Calculated properties

* atomic iodine adsorbed on the Si-terminated (111) surface of CoSi2 with 6.3 preadsorbed CH2CHCH2 per nm², surface cell area 1.12 nm²: rev-vdW-DF2 (remark: the surface itself rearranges; the layer rearranges into a higher form than its reference, and a lower one may exist; the search may have missed a lower arrangement of the layer) closest I(ads)–Si(surf) contact 2.56 angstrom
* atomic I adsorbed on Si-terminated C54-TiSi2(111) precovered with 5.9 I per nm², surface cell area 1.36 nm²: rev-vdW-DF2 (remark: the surface itself rearranges; the layer has a lower arrangement that the search missed) closest I(ads)–Si(surf) contact 2.78 angstrom, closest I(ads)–Ti(surf) contact 2.87 angstrom